Calculated properties

a single Al adatom on Cu(111) under 3% of biaxial compression
functional: RPBE
remark: not checked against measurements
lowest hopping diffusion barrier: 0.040 eV

a single Co adatom on two layers of pseudomorphic Re on Ru(0001)
functional: PBEsol
remark: not checked against measurements; the added element's arrangement is assumed
lowest hopping diffusion barrier: 0.355 eV

single Mo adatom on Al(111) with Mn in a quarter of its top layer
functional: PBEsol
remark: not checked against measurements; the adatom is metastable, as it's lower once it enters or rearranges the surface; a lower route may have been missed; the adatom is partly embedded, or the surface buckles under it; the added element's arrangement is assumed
lowest hopping diffusion barrier: 2.982 eV

single Ir adatom on diamond(111) with one H on each top C atom
functional: HSE06//r²SCAN+rVV10
remark: the same calculation in r2SCAN+rVV10 missed its lab check on barriers; it has partly or wholly broken a bond of the surface
lowest hopping diffusion barrier: 1.540 eV